* MgO$_{2}$V (R$\bar{3}$m): r2SCAN+U calculated bandgap 2.43 eV
* Ba$_{2}$H$_{6}$Pd (Cmce): DFT-r2SCAN calculated bandgap 1.81 eV
* Sr2MgGe2O7 (P-421m): GW (G₀W₀@r2SCAN) calculated bandgap 6.62 eV
* BeN$_{2}$Ti (Pnma): r2SCANh calculated bandgap 2.27 eV